Calculated properties

Compound; Symmetry; Case; Method; Remark; Result
Zn3Ge; I4/mmm; -; PET-OMat-S (machine-learned potential); -; volume per atom 16.4 Å3/atom
Zr3Ti3V2C4N4; P2/m, no. 10; -; LDA; doubtful: it includes the strain energy of another functional's geometry; enthalpy of formation -1.38 eV/atom
Be2Zn3Se2Te3; Cm, no. 8; neutral antisite Te on the Se sublattice (Te_Se) (next to 4 Be), 30-atom supercell, referenced to the pure elements; WC; doubtful: it includes the strain energy of another functional's geometry; energy of formation 0.34 eV
Zn2Cd6S3Se5; Cm, no. 8; -; r²SCAN; -; orientationally averaged effective hole mass (harmonic average) 0.346 m_e